DFT results

* L12 Al$_{3}$Lu [Pm$\bar{3}$m]: r2SCAN+rVV10 volume 17.9 Å³ per atom
* intermetallic Li$_{2}$YbIn [Fm$\bar{3}$m]: PBE volume 21.5 Å³ per atom